At the DD-PBE0 on HSE06 geometries level, a substitutional F impurity at the N site in α-GaN (charge +1, spin 1/2, about Cs symmetry, nucleus: Ga with 3 N at 1.90 to 1.91 Å and 1 F at 2.07 Å, 3.44 Å from the atom with the most spin, mean of 2 alike) (remark: this charge is never the stable one) shows a ⁶⁹Ga quadrupolar coupling constant CQ of 75.1 MHz and an atomic spin population (Voronoi partitioning) of 0.037 electrons.

At the PBEsol on HSE06 geometries level, an In vacancy defect in indium gallium zinc oxide (InGaZnO4) (space group P2/m) (Ga and Zn ordered in rows, charge -1, spin 1, on the In site with 6 O at a mean 2.19 Å, about C2h symmetry, nucleus: Ga with 5 O at 1.87 to 2.17 Å, 4.8 Å from the atom with the most spin, mean of 4 alike) (remark: this charge is never the stable one) shows a ⁶⁹Ga quadrupolar coupling constant CQ of 7.36 MHz and an atomic spin population (Voronoi partitioning) of 0.000 electrons.

At the r²SCAN on HSE06 geometries level, a substitutional Cr impurity at the Ga site in β-Ga2O3 (space group C2/m) (charge +1, spin 1, on the Ga site with 6 O at a mean 2.00 Å, about Cs symmetry, nucleus: Ga with 6 O at 1.93 to 2.12 Å, 3.14 Å from the atom with the most spin, mean of 2 alike) shows a ⁶⁹Ga quadrupolar coupling constant CQ of 9.93 MHz and an atomic spin population (Voronoi partitioning) of 0.003 electrons.